Simulation summary

Crystal; Symmetry; Functional; Result
CuMgAuO2; P4/mmm; r²SCAN; magnetic moment 0.0 μB per atom
FeScTaO5; P-1; r2SCAN+U; formation energy -3.0 eV per atom